First-principles data

[RPBE] diffusion of S within the plane of the Σ3 (112)/[1-10] symmetric tilt GB of FCC Rh (remark: the same calculation in r2SCAN missed its lab check): energy change on segregation from the lowest-energy site in bulk Rh (negative if energetically favourable) = -1.16 eV